First-principles data

DFT-PBEsol run on (110)-oriented Si with Cl surface termination, band of the antisymmetric Si-Cl stretch of Cl bonded to Si (2 modes per cell) at the reacting site after the step SiCl2(g) + Cl* → SiCl3* (at a surface Si atom), 1.3 nm² cell (remark: the product may have lower forms) finished: intensity-weighted mean harmonic frequency = 563 cm⁻¹